DFT results

1. a-InGaO (In:Ga = 1:1), O atom (bonded to 2 In and 1 Ga; 3.67 Å from the defect) at interstitial H (charge -1; as a hydroxyl; nearest metals Ga at 2.4 Å, In at 2.7 Å, In at 2.8 Å, Ga at 3.0 Å and Ga at 3.1 Å): HSE06 on r²SCAN geometries (remark: such values missed their lab check; a learned potential made the glass; it may ionize in a larger cell; metals trap two of the electrons, and in HSE06 such forms are almost never as stable as charge +1) ¹⁷O C_Q 4.31 MHz
2. β-gallium oxide (C2/m, no. 12), v_O-Zn_Ga pair, charge +1, on the O site with 3 Ga at 1.84 to 1.94 Å and the Ga site with 4 O at 1.84 to 1.87 Å, atom: O with 2 Ga at 1.82 to 1.90 Å and 1 Zn at 1.84 Å, 1.8 Å from the defect: HSE06 ΔSCF on r²SCAN geometries (remark: such values missed their lab check) ΔEB(O 1s) relative to the same site in the perfect lattice -0.12 eV, ΔEB(O 1s) relative to the perfect-crystal O site average 0.01 eV
3. sapphire (alumina), Zr_Al-Si_Al pair, charge -1, spin 1/2, about C1 symmetry, nucleus: O with 2 Al at 1.73 to 1.74 Å and 1 Zr at 2.10 Å, 2.1 Å from the atom with the most spin: r²SCAN on HSE06 geometries (remark: this charge is never the stable one; in a test radical the isotropic part was over 25% off the all-electron value) isotropic hyperfine interaction with the oxygen-17 nucleus -7.25 MHz, ¹⁷O dipolar hyperfine coupling T (A∥ = a_iso + 2T) -5.53 MHz
4. inward diffusion of O at the Al/Ru-terminated RuAl(110) surface, the most weakly bound atom of an adsorbed layer of 5.3 O atoms/nm² (4 per cell), with the others left on the surface, from its most stable site on the surface to that up to 2.15 Å deep: rev-vdW-DF2 + harmonic transition-state theory (remark: not checked against measurements) decadic logarithm of the 200 °C rate coefficient in s⁻¹ -3.3, decadic logarithm of the 300 °C rate coefficient in s⁻¹ -0.5, decadic logarithm of the 400 °C rate coefficient in s⁻¹ 1.5
5. MgZnO2 (Pmc2₁) with 3.12% F substitution for O (1.3×10²¹ cm⁻³), ordered alloy, periodic array of neutral dopants, site beside 2 Mg and 2 Zn, at the undoped r2SCAN lattice, site symmetry m: DFT (r2SCAN) (remark: not checked against measurements; another form is close in energy, and other methods may prefer it) SOC-induced change in EF − E_CBM (undoped host, rigid-band approximation, same electron concentration) 0.000 eV
6. second transition state of Cd-S bond breaking during aqueous etching of CdS with HBr (modeled by the Cd(OH)(H2O)2-SH cluster), 3 further explicit waters, etchant at 1 mol/L, its parts already together, a path on which the metal first binds the new group; at this point: Cd-S breaks: B3LYP-D4/C-PCM Cd–S distance to the leaving group 3.308 Å, modulus of the imaginary frequency ωi 86 cm-1
7. C-type scandium oxide, H_i, M_tot = 0 μ_B at q = +1, M_tot = 1 μ_B at q = 0: DD-r²SCAN (remark: one charge is never the lowest (negative U); the carrier changes its orbital on the way; one vibration describes it poorly; from an extrapolated curve; such barriers missed their lab check, and real ones can be far lower) classical activation energy for electron capture at charge +1, from the CC diagram 0.78 eV, Eb (Marcus), electron capture, q = +1 0.75 eV
8. BN (F-43m), C on N's site, net spin 1 μB at charge 0 and 0 μB at charge -1: DFT (r2SCAN) (remark: this method missed its lab check) ε(0/-) − Ev 0.59 eV, Ec − ε(0/-) 4.41 eV
9. Hf_Si in C54-TiSi2(131) (Si/Ti termination, site depth 4.6 Å), lattice constants ordered a < b < c: rev-vdW-DF2 Hf z-coordinate relative to the top atoms of the clean slab (positive towards vacuum) -4.54 Å, Hf displacement from the ideal lattice site 0.04 Å, minimum Hf–Ti interatomic distance 2.66 Å, minimum Hf–Si interatomic distance 2.68 Å, atoms-in-molecules (AIM) charge of hafnium 0.83 e, largest shift in a host atom's position 0.19 Å
10. Al2O3 on Si(001), Si dangling bond (backed by two Si and one O) (charge 0; spin moment 1 μB; 0.6 Å into the Si from the interface; nearest its centre are Si at 0.0 Å, O at 1.7 Å and Si at 2.3 Å) in a stack: PBEsol on HSE06 geometries (remark: atoms' shifts narrowly missed their lab check; one small model of the interface) defect-induced initial-state Si 2p binding-energy shift averaged over 2 atoms 3.9 Å from the defect center -0.01 eV, defect-induced initial-state Si 2p core-level shift for one atom 4.0 Å from the defect center 0.01 eV, defect-induced initial-state O 1s core-level shift for one atom 4.0 Å from the defect center 0.01 eV
11. single W adatom on Ru(0001) with 0.25 ML Pb substituted into the top layer: DFT (PBEsol) (remark: the same calculation in r2SCAN+rVV10 missed its lab check on metal adatoms; a lower site may have been missed; the adatom is metastable, as it's lower once it enters or rearranges the surface; the added element's arrangement is assumed) adatom binding energy relative to the free atom (negative = bound) -7.124 eV
12. an O vacancy holding one H in amorphous In-Ga-Zn oxide (In:Ga:Zn = 5:1:6), mean over 6 sites with 2 In + 2 Zn around the site: hybrid DFT (HSE06) (remark: a learned potential made the glass; not checked against measurements; in r2SCAN it would probably ionise first at some sites) lowest single-hop barrier from metal-bound H to hydroxyl, charge state +1 0.87 eV
13. amorphous mixed oxide of indium, gallium and zinc in the atomic proportions 1:3:6, O atom (bonded to 1 Ga and 3 Zn; 3.25 Å from the defect) at interstitial H (charge -1; as a hydroxyl; nearest metals Ga at 2.5 Å, Zn at 2.7 Å, Ga at 2.8 Å, Zn at 2.9 Å and In at 2.9 Å): DFT (r2SCAN) (remark: not checked against measurements; a learned potential made the glass; metals trap two of the electrons, and in HSE06 such forms are almost never as stable as charge +1; includes a lasting rearrangement of the glass; without the cell's charged background, about 0.2 eV higher per unit of positive charge; with the core hole its sign may differ) initial-state O 1s core-level binding energy shift relative to the O average in the defect-free film 0.23 eV, change in the atom's initial-state O 1s binding energy on introducing the defect -0.08 eV
14. •C≡Si3 defect near the interface of SiO2 on polar-face 4H-SiC in model 3, 0.8 Å into the 4H-SiC from interface 2, the C face, (000-1), of 4H-SiC against SiO2, total charge 0, reaction: C-H → bare C + H on a nearby anion: hybrid DFT (HSE06) (remark: one path at one site in one model; this method missed its lab check) ΔE‡ (forward) 2.99 eV
15. AlN(0001) with 75% NH2 and 25% NH3 on the top-layer Al sites, O atom (in CO2; bonded to C; accepting an H bond from N) of reacted CO2 (turned into CH2NO2 (with NH2 from the slab, on Al)), adsorbate coverage of 1.00 per nm²: r²SCAN ΔSCF on r²SCAN+rVV10 geometries (remark: its lab check passed, but had no case like this; the slab has an unscreened polarization field; the slab's own field lowers the top's lines by roughly 0.55 eV against the substrate's; other products may be lower) EB(O 1s) (adsorbate-free surface E_vac = 0, calibrated to one experimental line) 535.45 eV
16. an interstitial O2 molecule in amorphous In-Ga-Zn oxide (In:Ga:Zn = 1:1:2), mean over sites beside voids: HISS + transition-state theory with r²SCAN prefactors (remark: a learned potential made the glass; not checked against measurements; it may sooner change its charge at most sites; a lower hop is often missed; one hop doesn't show how mobile it is) log10 k for the minimum-barrier hop of O2 to a new site (k in s⁻¹), q = 0, at 100 °C -13.2, log10 k for the minimum-barrier hop of O2 to a new site (k in s⁻¹), q = 0, at 250 °C -5.9, log10 k for the minimum-barrier hop of O2 to a new site (k in s⁻¹), q = 0, at 400 °C -1.9